Simulation summary

According to r2SCAN, a complex of a boron-for-silicon substitution and a fluorine-for-carbon substitution in 4H-carborundum (4H polytype, charge +2, Cs symmetry, local vibrational mode: the 2nd highest of 2, mostly of atoms other than the defect's B and F, in a phonon gap) has a fraction of the mode's kinetic energy localized on the defect's B atom of 0.03.
At the r2SCAN level, interstitial B in zinc-blende SiGe (F-43m) (an ordered alloy, charge +1, C3v symmetry, local vibrational mode: the 3rd highest of 3 found about its light atoms, mostly of atoms other than the defect's B, 2-fold degenerate, in a phonon gap) (remark: the structure may be metastable in r2SCAN; further local modes may be missing) shows a maximum kinetic energy distribution (KED) fraction among the 3 germanium atoms 2.34 Å from the defect's boron of 0.03, a mode KE fraction on one Ge at 2.34 Å from defect B (2nd highest of 3 values) of 0.02 and a 3rd largest fractional contribution to the mode kinetic energy among the 3 Ge neighbors 2.34 Å away from the B of the defect of 0.02.